## BiSb₂Sr₂ (#71)
r2SCAN+rVV10 results
T_lum (film thickness 10 nm): 32 %

## orthorhombic Ba2SiO4 (Pnma), La on Ba's site, site 4c at 0.01 0.25 0.19, in the growth that favours it most
r2SCAN with HSE06 band edges results
remark: further charges may be stable
formation energy with the Fermi level at midgap: -0.95 eV